Relaxed structures from a DFT study of Mg at the Σ11 (332)[1-10] symmetric tilt grain boundary in fcc Cu

They can include metastable forms and reference structures, such as a clean host or a free molecule. Learned potentials proposed many of the starting structures, and made any amorphous part.

A periodic cell (Cu247Mg), relaxed in r2SCAN with the first 40 atoms held:
248
Lattice="10.1135 0 0 5.0567 11.8591 0 0 0 24.1077" pbc="T T T"
Cu 1.264 0.145 0.593
Cu 3.793 0.145 0.593
Cu 6.321 0.145 0.593
Cu 8.849 0.145 0.593
Cu 2.528 2.314 0.646
Cu 5.057 2.314 0.646
Cu 7.585 2.314 0.646
Cu 10.113 2.314 0.646
Cu 3.793 4.415 1.07
Cu 6.321 4.415 1.07
Cu 8.849 4.415 1.07
Cu 11.377 4.415 1.07
Cu 5.057 6.715 1.414
Cu 7.585 6.715 1.414
Cu 10.113 6.715 1.414
Cu 12.641 6.715 1.414
Cu 6.321 8.959 1.498
Cu 8.849 8.959 1.498
Cu 11.377 8.959 1.498
Cu 13.906 8.959 1.498
Cu 3.793 3.03 22.609
Cu 6.321 3.03 22.609
Cu 8.849 3.03 22.609
Cu 11.377 3.03 22.609
Cu 2.528 0.786 22.694
Cu 5.057 0.786 22.694
Cu 7.585 0.786 22.694
Cu 10.113 0.786 22.694
Cu 6.321 10.344 23.037
Cu 8.849 10.344 23.037
Cu 11.377 10.344 23.037
Cu 13.906 10.344 23.037
Cu 3.793 6.074 23.515
Cu 6.321 6.074 23.515
Cu 8.849 6.074 23.515
Cu 11.377 6.074 23.515
Cu 5.057 8.244 23.462
Cu 7.585 8.244 23.462
Cu 10.113 8.244 23.462
Cu 12.641 8.244 23.462
Cu 5.056 10.944 2.36
Cu 7.585 10.944 2.36
Cu 10.114 10.945 2.361
Cu 12.641 10.945 2.361
Cu 1.264 1.303 2.693
Cu 3.793 1.303 2.696
Cu 6.321 1.305 2.696
Cu 8.848 1.303 2.695
Cu 2.528 3.443 2.979
Cu 5.056 3.447 2.984
Cu 7.584 3.447 2.984
Cu 10.112 3.443 2.979
Cu 3.793 5.646 3.293
Cu 6.321 5.647 3.296
Cu 8.848 5.646 3.293
Cu 11.377 5.644 3.289
Cu 5.057 7.878 3.577
Cu 7.584 7.878 3.577
Cu 10.112 7.879 3.574
Cu 12.642 7.879 3.575
Cu 6.32 9.931 4.179
Cu 8.848 9.93 4.179
Cu 11.376 9.93 4.179
Cu 13.905 9.93 4.179
Cu 2.525 0.222 4.608
Cu 5.055 0.222 4.611
Cu 7.583 0.222 4.611
Cu 10.112 0.222 4.608
Cu 1.262 2.399 4.913
Cu 3.792 2.4 4.916
Cu 6.319 2.403 4.919
Cu 8.846 2.4 4.916
Cu 2.528 4.577 5.196
Cu 5.056 4.585 5.209
Cu 7.584 4.585 5.209
Cu 10.113 4.577 5.196
Cu 3.793 6.778 5.513
Cu 6.321 6.778 5.519
Cu 8.848 6.779 5.513
Cu 11.377 6.775 5.503
Cu 5.056 8.892 6.019
Cu 7.584 8.892 6.019
Cu 10.113 8.89 6.018
Cu 12.641 8.89 6.018
Cu 6.319 10.999 6.53
Cu 8.844 11.002 6.523
Cu 11.377 10.999 6.527
Cu 13.909 11.002 6.523
Cu 2.528 1.329 6.836
Cu 5.059 1.328 6.843
Cu 7.583 1.328 6.843
Cu 10.113 1.329 6.836
Cu 3.797 3.507 7.129
Cu 6.322 3.513 7.134
Cu 8.848 3.507 7.129
Cu 11.379 3.505 7.126
Cu 2.53 5.675 7.407
Cu 5.057 5.693 7.436
Cu 7.587 5.694 7.436
Cu 10.114 5.676 7.407
Cu 11.378 7.838 7.85
Cu 3.794 7.855 7.857
Cu 6.322 7.854 7.856
Cu 8.848 7.856 7.857
Cu 5.059 9.906 8.476
Cu 7.58 9.907 8.475
Cu 10.102 9.914 8.459
Cu 12.651 9.913 8.46
Cu 1.263 0.277 8.755
Cu 3.787 0.276 8.754
Cu 6.32 0.259 8.765
Cu 8.854 0.275 8.754
Cu 2.531 2.468 9.063
Cu 5.064 2.459 9.069
Cu 7.58 2.459 9.069
Cu 10.113 2.468 9.063
Cu 3.808 4.59 9.355
Cu 6.321 4.609 9.357
Cu 8.834 4.59 9.355
Cu 11.377 4.598 9.354
Cu 10.078 6.755 9.62
Cu 12.674 6.755 9.62
Cu 5.065 6.83 9.673
Cu 7.574 6.83 9.674
Cu 3.848 8.822 10.558
Cu 6.319 8.82 10.567
Cu 8.789 8.826 10.551
Cu 5.062 11.08 10.645
Cu 7.577 11.082 10.645
Cu 10.09 11.092 10.648
Cu 12.663 11.091 10.648
Mg 11.376 8.712 10.664
Cu 1.267 1.528 10.986
Cu 3.79 1.532 10.991
Cu 6.324 1.519 11
Cu 8.858 1.531 10.991
Cu 2.525 3.634 11.407
Cu 5.058 3.623 11.411
Cu 7.585 3.623 11.411
Cu 10.117 3.634 11.407
Cu 3.793 5.799 11.454
Cu 6.32 5.792 11.459
Cu 8.846 5.798 11.454
Cu 11.376 5.829 11.453
Cu 11.376 11.705 12.65
Cu 5.063 9.562 12.711
Cu 7.577 9.562 12.709
Cu 6.319 11.736 12.653
Cu 8.837 11.735 12.656
Cu 13.915 11.735 12.655
Cu 10.084 9.579 12.788
Cu 12.668 9.579 12.788
Cu 3.782 7.46 13.119
Cu 6.318 7.455 13.119
Cu 8.855 7.459 13.119
Cu 11.375 7.442 13.197
Cu 1.264 2.914 13.545
Cu 3.793 2.913 13.548
Cu 8.849 2.913 13.548
Cu 2.524 5.157 13.464
Cu 5.053 5.159 13.464
Cu 7.585 5.159 13.465
Cu 10.114 5.157 13.464
Cu 6.321 2.914 13.554
Cu 2.525 0.936 14.426
Cu 5.057 0.926 14.418
Cu 7.583 0.927 14.418
Cu 10.115 0.936 14.426
Cu 6.319 10.573 14.76
Cu 8.835 10.583 14.779
Cu 11.376 10.575 14.784
Cu 13.916 10.583 14.779
Cu 5.055 8.424 15.038
Cu 7.583 8.424 15.037
Cu 10.105 8.425 15.073
Cu 12.647 8.425 15.073
Cu 3.788 6.221 15.349
Cu 6.318 6.223 15.348
Cu 8.848 6.221 15.349
Cu 11.376 6.206 15.376
Cu 2.529 3.984 15.629
Cu 5.057 3.99 15.629
Cu 7.585 3.99 15.629
Cu 10.112 3.984 15.63
Cu 1.264 1.939 16.249
Cu 3.795 1.937 16.244
Cu 6.32 1.937 16.24
Cu 8.847 1.937 16.244
Cu 10.112 11.648 16.683
Cu 12.643 11.648 16.683
Cu 5.06 11.65 16.683
Cu 7.581 11.65 16.683
Cu 6.321 9.463 16.975
Cu 8.846 9.464 16.986
Cu 11.378 9.463 16.994
Cu 13.91 9.464 16.986
Cu 5.055 7.278 17.264
Cu 7.584 7.278 17.264
Cu 10.112 7.274 17.278
Cu 12.641 7.274 17.278
Cu 3.793 5.083 17.572
Cu 6.321 5.085 17.57
Cu 8.85 5.083 17.572
Cu 11.378 5.076 17.585
Cu 2.53 2.972 18.085
Cu 5.057 2.974 18.082
Cu 7.583 2.974 18.082
Cu 10.111 2.972 18.085
Cu 1.262 0.866 18.601
Cu 3.791 0.865 18.598
Cu 6.319 0.865 18.596
Cu 8.847 0.865 18.597
Cu 5.058 10.528 18.903
Cu 7.583 10.528 18.903
Cu 10.112 10.528 18.905
Cu 12.642 10.528 18.905
Cu 3.791 8.342 19.193
Cu 6.319 8.343 19.188
Cu 8.846 8.342 19.193
Cu 11.375 8.341 19.197
Cu 5.055 6.162 19.492
Cu 7.583 6.162 19.492
Cu 10.112 6.159 19.499
Cu 12.641 6.159 19.499
Cu 3.793 4.01 19.923
Cu 6.32 4.012 19.922
Cu 8.848 4.01 19.923
Cu 11.377 4.007 19.927
Cu 2.529 1.959 20.537
Cu 5.056 1.959 20.535
Cu 7.584 1.96 20.535
Cu 10.111 1.958 20.536
Cu 6.322 11.583 20.815
Cu 8.849 11.583 20.815
Cu 11.378 11.584 20.814
Cu 13.907 11.583 20.814
Cu 5.057 9.381 21.124
Cu 7.585 9.381 21.124
Cu 10.113 9.381 21.125
Cu 12.642 9.381 21.125
Cu 3.793 7.237 21.412
Cu 6.321 7.237 21.411
Cu 8.849 7.237 21.412
Cu 11.378 7.237 21.414
Cu 2.529 5.016 21.747
Cu 5.057 5.018 21.745
Cu 7.585 5.017 21.745
Cu 10.113 5.016 21.747

A periodic cell (Cu247Mg), relaxed in r2SCAN with the first 40 atoms held:
248
Lattice="10.1135 0 0 5.0567 11.8591 0 0 0 24.1077" pbc="T T T"
Cu 1.264 0.145 0.593
Cu 3.793 0.145 0.593
Cu 6.321 0.145 0.593
Cu 8.849 0.145 0.593
Cu 2.528 2.314 0.646
Cu 5.057 2.314 0.646
Cu 7.585 2.314 0.646
Cu 10.113 2.314 0.646
Cu 3.793 4.415 1.07
Cu 6.321 4.415 1.07
Cu 8.849 4.415 1.07
Cu 11.377 4.415 1.07
Cu 5.057 6.715 1.414
Cu 7.585 6.715 1.414
Cu 10.113 6.715 1.414
Cu 12.641 6.715 1.414
Cu 6.321 8.959 1.498
Cu 8.849 8.959 1.498
Cu 11.377 8.959 1.498
Cu 13.906 8.959 1.498
Cu 3.793 3.03 22.609
Cu 6.321 3.03 22.609
Cu 8.849 3.03 22.609
Cu 11.377 3.03 22.609
Cu 2.528 0.786 22.694
Cu 5.057 0.786 22.694
Cu 7.585 0.786 22.694
Cu 10.113 0.786 22.694
Cu 6.321 10.344 23.037
Cu 8.849 10.344 23.037
Cu 11.377 10.344 23.037
Cu 13.906 10.344 23.037
Cu 3.793 6.074 23.515
Cu 6.321 6.074 23.515
Cu 8.849 6.074 23.515
Cu 11.377 6.074 23.515
Cu 5.057 8.244 23.462
Cu 7.585 8.244 23.462
Cu 10.113 8.244 23.462
Cu 12.641 8.244 23.462
Cu 5.057 10.948 2.362
Cu 7.585 10.948 2.362
Cu 10.114 10.947 2.361
Cu 12.642 10.947 2.361
Cu 1.264 1.304 2.701
Cu 3.792 1.303 2.7
Cu 6.321 1.303 2.698
Cu 8.85 1.303 2.7
Cu 2.527 3.446 2.986
Cu 5.056 3.445 2.983
Cu 7.585 3.445 2.983
Cu 10.114 3.446 2.986
Cu 3.791 5.647 3.293
Cu 6.321 5.647 3.291
Cu 8.85 5.648 3.293
Cu 11.377 5.648 3.295
Cu 5.056 7.883 3.573
Cu 7.586 7.884 3.573
Cu 10.114 7.884 3.573
Cu 12.642 7.884 3.573
Cu 6.32 9.937 4.178
Cu 8.849 9.938 4.18
Cu 11.377 9.938 4.18
Cu 13.905 9.938 4.179
Cu 2.527 0.227 4.622
Cu 5.055 0.225 4.618
Cu 7.584 0.225 4.618
Cu 10.112 0.227 4.622
Cu 1.263 2.404 4.928
Cu 3.79 2.404 4.923
Cu 6.32 2.403 4.919
Cu 8.849 2.403 4.923
Cu 2.526 4.586 5.21
Cu 5.055 4.587 5.202
Cu 7.586 4.586 5.202
Cu 10.115 4.585 5.209
Cu 3.791 6.783 5.508
Cu 6.322 6.782 5.505
Cu 8.852 6.783 5.508
Cu 11.378 6.784 5.511
Cu 5.056 8.898 6.012
Cu 7.586 8.898 6.012
Cu 10.114 8.9 6.015
Cu 12.642 8.9 6.015
Cu 6.32 11.002 6.533
Cu 8.848 11.006 6.542
Cu 11.377 11.005 6.54
Cu 13.906 11.006 6.542
Cu 5.056 1.336 6.848
Cu 7.587 1.336 6.848
Cu 2.528 1.338 6.859
Cu 10.115 1.338 6.858
Cu 3.793 3.521 7.133
Cu 6.323 3.523 7.124
Cu 8.853 3.521 7.133
Cu 11.38 3.515 7.149
Cu 2.527 5.697 7.429
Cu 5.056 5.699 7.42
Cu 7.589 5.699 7.42
Cu 10.118 5.696 7.429
Cu 3.79 7.855 7.843
Cu 6.322 7.852 7.835
Cu 8.854 7.855 7.843
Cu 11.379 7.856 7.845
Cu 5.058 9.893 8.47
Cu 7.583 9.893 8.469
Cu 10.112 9.902 8.478
Cu 12.642 9.902 8.478
Cu 1.264 0.269 8.771
Cu 3.786 0.281 8.777
Cu 6.321 0.283 8.764
Cu 8.856 0.281 8.776
Cu 2.536 2.48 9.097
Cu 5.065 2.495 9.059
Cu 7.581 2.495 9.059
Cu 10.111 2.48 9.096
Cu 6.322 4.639 9.345
Cu 3.796 4.638 9.354
Cu 8.847 4.638 9.353
Cu 11.378 4.622 9.37
Cu 5.059 6.85 9.651
Cu 7.582 6.85 9.651
Cu 10.117 6.84 9.658
Cu 12.639 6.841 9.658
Cu 3.779 8.797 10.562
Cu 6.319 8.797 10.576
Cu 8.859 8.796 10.562
Cu 11.376 8.812 10.565
Cu 5.047 11.016 10.637
Cu 7.595 11.015 10.637
Cu 10.119 11.06 10.638
Cu 12.637 11.06 10.638
Cu 3.874 1.542 10.993
Cu 6.325 1.535 10.989
Cu 8.777 1.545 10.993
Mg 1.269 1.519 11.266
Cu 2.566 3.71 11.418
Cu 5.071 3.66 11.4
Cu 7.575 3.66 11.4
Cu 10.08 3.71 11.417
Cu 6.322 5.831 11.446
Cu 11.378 5.849 11.46
Cu 3.811 5.858 11.451
Cu 8.833 5.858 11.451
Cu 8.826 11.696 12.622
Cu 11.377 11.715 12.634
Cu 13.928 11.698 12.622
Cu 5.024 9.454 12.711
Cu 7.617 9.454 12.711
Cu 10.117 9.543 12.704
Cu 12.637 9.543 12.704
Cu 6.321 11.461 12.703
Cu 3.768 7.426 13.177
Cu 6.318 7.412 13.173
Cu 8.869 7.426 13.177
Cu 11.375 7.462 13.156
Cu 3.785 2.91 13.536
Cu 6.322 2.902 13.543
Cu 8.859 2.91 13.535
Cu 5.056 5.149 13.464
Cu 7.585 5.149 13.464
Cu 2.533 5.183 13.472
Cu 10.108 5.183 13.472
Cu 11.379 3.004 13.643
Cu 2.503 0.916 14.365
Cu 5.046 0.913 14.392
Cu 7.595 0.913 14.392
Cu 10.138 0.916 14.365
Cu 8.839 10.558 14.746
Cu 11.376 10.563 14.747
Cu 13.913 10.559 14.746
Cu 6.319 10.517 14.829
Cu 5.053 8.399 15.071
Cu 7.586 8.398 15.071
Cu 10.112 8.425 15.064
Cu 12.64 8.425 15.064
Cu 3.796 6.207 15.376
Cu 6.319 6.195 15.373
Cu 8.843 6.207 15.376
Cu 11.376 6.221 15.368
Cu 5.058 3.974 15.629
Cu 7.585 3.974 15.629
Cu 2.537 4.001 15.651
Cu 10.105 4.001 15.651
Cu 1.264 1.935 16.216
Cu 3.784 1.924 16.212
Cu 6.321 1.919 16.217
Cu 8.858 1.924 16.212
Cu 5.056 11.647 16.667
Cu 7.586 11.646 16.667
Cu 10.111 11.639 16.659
Cu 12.644 11.639 16.659
Cu 6.322 9.446 17.012
Cu 8.847 9.463 16.983
Cu 11.378 9.464 16.982
Cu 13.91 9.463 16.982
Cu 5.057 7.268 17.287
Cu 7.583 7.268 17.287
Cu 10.111 7.276 17.279
Cu 12.642 7.277 17.279
Cu 3.797 5.077 17.589
Cu 6.322 5.071 17.584
Cu 8.846 5.077 17.589
Cu 11.378 5.083 17.587
Cu 2.528 2.963 18.072
Cu 5.055 2.958 18.067
Cu 7.586 2.958 18.067
Cu 10.113 2.963 18.072
Cu 1.263 0.86 18.584
Cu 3.792 0.858 18.583
Cu 6.32 0.856 18.581
Cu 8.847 0.858 18.583
Cu 5.056 10.529 18.903
Cu 7.586 10.529 18.903
Cu 10.113 10.527 18.897
Cu 12.642 10.527 18.897
Cu 3.792 8.344 19.196
Cu 6.319 8.338 19.208
Cu 8.847 8.344 19.196
Cu 11.376 8.344 19.195
Cu 5.057 6.157 19.506
Cu 7.583 6.157 19.506
Cu 10.112 6.16 19.502
Cu 12.642 6.16 19.502
Cu 3.793 4.001 19.92
Cu 6.32 3.999 19.917
Cu 8.848 4.001 19.92
Cu 11.377 4.003 19.92
Cu 2.528 1.953 20.529
Cu 5.056 1.951 20.527
Cu 7.584 1.951 20.527
Cu 10.113 1.953 20.529
Cu 6.322 11.584 20.812
Cu 8.851 11.583 20.811
Cu 11.378 11.583 20.81
Cu 13.906 11.583 20.811
Cu 5.056 9.383 21.127
Cu 7.585 9.383 21.127
Cu 10.114 9.383 21.124
Cu 12.641 9.383 21.124
Cu 3.793 7.239 21.415
Cu 6.322 7.237 21.419
Cu 8.85 7.238 21.415
Cu 11.378 7.239 21.414
Cu 2.529 5.015 21.745
Cu 5.057 5.013 21.745
Cu 7.585 5.013 21.745
Cu 10.113 5.015 21.745

A periodic cell (Cu247Mg), relaxed in r2SCAN with the first 40 atoms held:
248
Lattice="10.1135 0 0 5.0567 11.8591 0 0 0 24.1077" pbc="T T T"
Cu 1.264 0.145 0.593
Cu 3.793 0.145 0.593
Cu 6.321 0.145 0.593
Cu 8.849 0.145 0.593
Cu 2.528 2.314 0.646
Cu 5.057 2.314 0.646
Cu 7.585 2.314 0.646
Cu 10.113 2.314 0.646
Cu 3.793 4.415 1.07
Cu 6.321 4.415 1.07
Cu 8.849 4.415 1.07
Cu 11.377 4.415 1.07
Cu 5.057 6.715 1.414
Cu 7.585 6.715 1.414
Cu 10.113 6.715 1.414
Cu 12.641 6.715 1.414
Cu 6.321 8.959 1.498
Cu 8.849 8.959 1.498
Cu 11.377 8.959 1.498
Cu 13.906 8.959 1.498
Cu 3.793 3.03 22.609
Cu 6.321 3.03 22.609
Cu 8.849 3.03 22.609
Cu 11.377 3.03 22.609
Cu 2.528 0.786 22.694
Cu 5.057 0.786 22.694
Cu 7.585 0.786 22.694
Cu 10.113 0.786 22.694
Cu 6.321 10.344 23.037
Cu 8.849 10.344 23.037
Cu 11.377 10.344 23.037
Cu 13.906 10.344 23.037
Cu 3.793 6.074 23.515
Cu 6.321 6.074 23.515
Cu 8.849 6.074 23.515
Cu 11.377 6.074 23.515
Cu 5.057 8.244 23.462
Cu 7.585 8.244 23.462
Cu 10.113 8.244 23.462
Cu 12.641 8.244 23.462
Cu 5.057 10.946 2.358
Cu 7.585 10.945 2.357
Cu 10.113 10.945 2.358
Cu 12.642 10.945 2.358
Cu 1.263 1.297 2.699
Cu 3.793 1.296 2.702
Cu 6.32 1.296 2.702
Cu 8.85 1.297 2.699
Cu 2.529 3.436 2.981
Cu 5.056 3.438 2.984
Cu 7.583 3.436 2.981
Cu 10.113 3.434 2.979
Cu 3.793 5.64 3.29
Cu 6.32 5.64 3.291
Cu 8.849 5.635 3.283
Cu 11.378 5.635 3.283
Cu 5.057 7.878 3.573
Cu 7.585 7.879 3.57
Cu 10.114 7.877 3.562
Cu 12.643 7.879 3.57
Cu 6.319 9.934 4.174
Cu 8.847 9.933 4.17
Cu 11.378 9.934 4.171
Cu 13.906 9.933 4.174
Cu 2.522 0.217 4.617
Cu 5.055 0.212 4.624
Cu 7.589 0.217 4.617
Cu 10.112 0.215 4.623
Cu 1.263 2.39 4.921
Cu 3.792 2.388 4.925
Cu 6.318 2.388 4.925
Cu 8.847 2.39 4.922
Cu 2.53 4.568 5.199
Cu 5.056 4.572 5.205
Cu 7.582 4.568 5.199
Cu 10.113 4.566 5.195
Cu 3.793 6.77 5.502
Cu 6.321 6.77 5.502
Cu 8.847 6.757 5.481
Cu 11.381 6.756 5.481
Cu 5.057 8.895 6.005
Cu 7.583 8.897 6.003
Cu 10.113 8.878 5.986
Cu 12.644 8.897 6.004
Cu 8.832 10.999 6.539
Cu 11.393 10.998 6.539
Cu 6.314 10.994 6.551
Cu 13.911 10.994 6.552
Cu 2.525 1.326 6.855
Cu 5.057 1.309 6.863
Cu 7.59 1.326 6.856
Cu 10.114 1.326 6.856
Cu 3.8 3.496 7.136
Cu 6.318 3.496 7.136
Cu 8.851 3.505 7.132
Cu 11.38 3.505 7.132
Cu 2.545 5.661 7.416
Cu 5.059 5.678 7.424
Cu 7.572 5.66 7.417
Cu 10.115 5.669 7.411
Cu 3.805 7.83 7.818
Cu 6.311 7.83 7.818
Cu 8.817 7.777 7.769
Cu 11.412 7.777 7.77
Cu 5.056 9.872 8.511
Cu 7.527 9.862 8.5
Cu 12.698 9.86 8.502
Mg 10.112 9.811 8.607
Cu 1.262 0.27 8.781
Cu 3.777 0.299 8.793
Cu 6.338 0.298 8.793
Cu 8.853 0.271 8.781
Cu 2.524 2.497 9.078
Cu 5.059 2.488 9.084
Cu 7.595 2.497 9.078
Cu 10.116 2.489 9.073
Cu 11.375 4.65 9.35
Cu 3.794 4.638 9.353
Cu 6.322 4.637 9.354
Cu 8.854 4.65 9.35
Cu 7.583 6.873 9.648
Cu 10.114 6.9 9.633
Cu 12.645 6.873 9.648
Cu 5.057 6.865 9.659
Cu 3.795 8.806 10.636
Cu 6.315 8.806 10.635
Cu 7.604 11.047 10.663
Cu 12.625 11.048 10.664
Cu 5.058 11.068 10.662
Cu 10.115 11.133 10.741
Cu 8.829 8.736 10.772
Cu 11.395 8.735 10.772
Cu 1.268 1.542 10.995
Cu 8.857 1.542 10.996
Cu 3.792 1.554 11.013
Cu 6.332 1.554 11.014
Cu 2.524 3.665 11.395
Cu 5.059 3.663 11.399
Cu 7.594 3.665 11.396
Cu 10.116 3.665 11.392
Cu 3.791 5.841 11.444
Cu 6.324 5.841 11.444
Cu 8.854 5.862 11.44
Cu 11.374 5.862 11.439
Cu 5.056 9.583 12.741
Cu 6.317 11.752 12.659
Cu 8.828 11.763 12.688
Cu 11.398 11.763 12.688
Cu 13.909 11.752 12.659
Cu 7.572 9.591 12.772
Cu 10.112 9.603 12.787
Cu 12.653 9.591 12.772
Cu 3.788 7.475 13.131
Cu 6.32 7.475 13.131
Cu 8.848 7.475 13.152
Cu 11.373 7.475 13.153
Cu 2.525 5.174 13.45
Cu 7.587 5.174 13.45
Cu 10.113 5.173 13.45
Cu 1.264 2.923 13.522
Cu 3.792 2.919 13.524
Cu 6.324 2.92 13.524
Cu 8.852 2.923 13.523
Cu 5.056 5.173 13.452
Cu 2.519 0.958 14.442
Cu 5.057 0.954 14.439
Cu 7.595 0.958 14.442
Cu 10.113 0.955 14.432
Cu 6.316 10.594 14.778
Cu 8.845 10.593 14.791
Cu 11.379 10.592 14.791
Cu 13.908 10.594 14.778
Cu 5.055 8.435 15.051
Cu 7.582 8.435 15.063
Cu 10.112 8.435 15.072
Cu 12.642 8.434 15.063
Cu 3.79 6.226 15.345
Cu 6.32 6.226 15.345
Cu 8.848 6.223 15.351
Cu 11.375 6.223 15.352
Cu 2.529 3.989 15.612
Cu 5.057 3.989 15.613
Cu 7.585 3.989 15.612
Cu 10.114 3.99 15.613
Cu 3.792 1.948 16.259
Cu 6.322 1.948 16.259
Cu 1.262 1.951 16.261
Cu 8.852 1.95 16.261
Cu 5.057 11.659 16.688
Cu 7.584 11.658 16.691
Cu 10.114 11.658 16.694
Cu 12.644 11.658 16.692
Cu 6.321 9.471 16.987
Cu 8.849 9.47 16.995
Cu 11.379 9.47 16.995
Cu 13.908 9.471 16.987
Cu 5.056 7.28 17.265
Cu 7.584 7.279 17.269
Cu 10.113 7.278 17.273
Cu 12.641 7.279 17.269
Cu 3.793 5.084 17.563
Cu 6.322 5.084 17.563
Cu 8.85 5.083 17.567
Cu 11.379 5.083 17.567
Cu 2.529 2.982 18.09
Cu 5.057 2.981 18.09
Cu 7.585 2.982 18.09
Cu 10.114 2.982 18.093
Cu 1.263 0.872 18.605
Cu 3.791 0.871 18.606
Cu 6.32 0.871 18.606
Cu 8.848 0.872 18.605
Cu 5.057 10.532 18.906
Cu 7.584 10.532 18.909
Cu 10.113 10.532 18.91
Cu 12.643 10.532 18.909
Cu 3.791 8.344 19.192
Cu 6.319 8.344 19.192
Cu 8.847 8.343 19.195
Cu 11.376 8.343 19.195
Cu 5.056 6.162 19.49
Cu 7.584 6.162 19.491
Cu 10.112 6.161 19.494
Cu 12.641 6.162 19.492
Cu 3.792 4.016 19.925
Cu 6.32 4.016 19.925
Cu 8.848 4.015 19.927
Cu 11.378 4.015 19.927
Cu 2.528 1.964 20.54
Cu 5.056 1.964 20.54
Cu 7.584 1.964 20.54
Cu 10.113 1.964 20.54
Cu 6.321 11.585 20.817
Cu 8.85 11.585 20.818
Cu 11.379 11.585 20.817
Cu 13.907 11.585 20.817
Cu 5.057 9.381 21.125
Cu 7.585 9.381 21.125
Cu 10.113 9.381 21.126
Cu 12.642 9.381 21.126
Cu 3.793 7.237 21.411
Cu 6.321 7.237 21.41
Cu 8.849 7.236 21.412
Cu 11.378 7.236 21.412
Cu 2.529 5.018 21.748
Cu 5.057 5.018 21.747
Cu 7.585 5.018 21.747
Cu 10.114 5.018 21.748
